Calculated properties

W3Mn3C (space group Fd-3m) was studied in r2SCAN, where its rms displacement along one axis at 0 K (W) equals 0.028 Å, its rms displacement along one axis at 0 K (Mn) equals 0.038 Å and its rms displacement along one axis at 0 K (C) equals 0.049 Å.

sodium yttrium sulfate (space group P2_1/m) was studied in r2SCAN, where its rms displacement along one axis at 0 K (Na) equals 0.073 Å, its rms displacement along one axis at 0 K (Y) equals 0.038 Å, its rms displacement along one axis at 0 K (S) equals 0.042 Å and its rms displacement along one axis at 0 K (O) equals 0.063 Å.

silicon disulfide (space group P2_1/c) was studied in r2SCAN+rVV10, where its rms displacement along one axis at 0 K (Si) equals 0.052 Å and its rms displacement along one axis at 0 K (S) equals 0.058 Å.

Within r2SCAN+U, åkermanite-type Ba2CoGe2O7 is found to have a rms displacement along one axis at 0 K (Ba) of 0.038 Å, a rms displacement along one axis at 0 K (Co) of 0.043 Å, a rms displacement along one axis at 0 K (Ge) of 0.037 Å and a rms displacement along one axis at 0 K (O) of 0.062 Å.